Computed values

Al₄NPAs₂ (I4̄2m) was studied in r²SCAN, where its ρ_calc equals 3.425 g/cm³, its mean NN distance equals 2.129 angstrom, its unit-cell parameter a equals 5.297 angstrom, its lattice constant c equals 10.46 angstrom and its average distance from Al to the nearest atom equals 1.959 angstrom.

Within r²SCAN, Hf4Ta3MoNb4 (I4mm) is found to have a ρ_calc of 12.47 g/cm³, a mean NN distance of 2.845 angstrom, a unit-cell parameter a of 4.709 angstrom, a lattice constant c of 20.71 angstrom, a mean separation ⟨d⟩ between tantalum and its 13 closest neighbors of 3.043 angstrom and a mean separation ⟨d⟩ between molybdenum and its 13 closest neighbors of 3.032 angstrom.

SnNi₂Yb (Pm3̄m) was studied in r²SCAN, where its ρ_calc equals 10.08 g/cm³, its mean NN distance equals 2.665 angstrom and its mean separation ⟨d⟩ between tin and its 8 closest neighbors equals 2.670 angstrom.

Within r²SCAN, Al₆Zn₂Sc₃Hf (R3m) is found to have a ρ_calc of 4.840 g/cm³, a mean NN distance of 2.760 angstrom, a unit-cell parameter a of 5.316 angstrom, a lattice constant c of 25.49 angstrom, a mean separation ⟨d⟩ between scandium and its 16 closest neighbors of 3.133 angstrom and a mean separation ⟨d⟩ between hafnium and its 16 closest neighbors of 3.118 angstrom.

Ce2S3O (Pn-3m) was studied in r²SCAN, where its ρ_calc equals 5.135 g/cm³, its mean NN distance equals 2.741 angstrom, its unit-cell parameter a equals 6.331 angstrom, its mean separation ⟨d⟩ between oxygen and its 4 closest neighbors equals 2.741 angstrom and its mean separation ⟨d⟩ between sulfur and its 4 closest neighbors equals 2.741 angstrom.

Cd₃Zn₃B₂P₂O₁₄ (P1) was studied in r²SCAN, where its ρ_calc equals 4.830 g/cm³, its mean NN distance equals 1.627 angstrom, its unit-cell parameter a equals 4.969 angstrom, its b-axis length equals 8.226 angstrom, its lattice constant c equals 8.387 angstrom and its mean separation ⟨d⟩ between zinc and its 4 closest neighbors equals 2.043 angstrom.

Within r²SCAN, Zr₃SiGe₂ (C2/c) is found to have a ρ_calc of 6.741 g/cm³, a mean NN distance of 2.636 angstrom, a unit-cell parameter a of 8.543 angstrom, a b-axis length of 10.07 angstrom, a lattice constant c of 5.402 angstrom and a conventional unit cell angle β of 108.6 °.

Ga₂Al₃P₅ (Imm2) was studied in r²SCAN, where its ρ_calc equals 3.055 g/cm³, its mean NN distance equals 2.364 angstrom, its unit-cell parameter a equals 3.865 angstrom, its b-axis length equals 19.32 angstrom, its lattice constant c equals 5.463 angstrom and its mean separation ⟨d⟩ between gallium and its 4 closest neighbors equals 2.365 angstrom.